1. aluminium niobate (AlNbO4) [P2/c], Nb_Al⁰, 48-atom supercell: HSE06 hybrid DFT calculated largest spacing between adjacent energy levels near the Fermi level 3.711 eV, calculated electronic gap between occupied and empty levels 0.947 eV, total magnetization of the cell 2 Bohr magnetons, largest atomic spin magnetic moment 0.703 Bohr magnetons
2. AuCdKSe2 [P-1], Vac_Se⁰, 30-atom supercell: r2SCAN+SOC calculated largest spacing between adjacent energy levels near the Fermi level 1.961 eV, calculated electronic gap between occupied and empty levels 1.961 eV
3. Ba2CuTeO6 [C2/m], neutral Te vacancy (site 1 of 2), 40-atom cell: HSE06 hybrid DFT calculated largest spacing between adjacent energy levels near the Fermi level 1.343 eV, calculated electronic gap between occupied and empty levels 1.343 eV, total magnetization of the cell 2 Bohr magnetons, largest atomic spin magnetic moment 0.718 Bohr magnetons
4. Sn2PO4Cl [Ama2]: HSE06 hybrid DFT calculated largest spacing between adjacent energy levels near the Fermi level 3.540 eV, calculated electronic gap between occupied and empty levels 3.540 eV
5. AsBeLi [P63mc], Vac_As⁰, 72-atom supercell: SCAN calculated largest spacing between adjacent energy levels near the Fermi level 0.866 eV, calculated electronic gap between occupied and empty levels 0.109 eV
6. I3InSn [Cmcm], Te_I (site 2 of 2), 1 out of 18: HSE06 hybrid DFT (remark: doubtful: a missing or small moment may come from starting with too little spin, or none) calculated largest spacing between adjacent energy levels near the Fermi level 1.735 eV, calculated electronic gap between occupied and empty levels 0.000 eV
7. Bi3InO6 [R-3]: HSE06 hybrid DFT calculated largest spacing between adjacent energy levels near the Fermi level 3.503 eV, calculated electronic gap between occupied and empty levels 3.503 eV
8. CoK3N6O12 [Fm-3], H_i⁰, 44-atom supercell: HSE06 hybrid DFT (remark: doubtful) calculated largest spacing between adjacent energy levels near the Fermi level 2.672 eV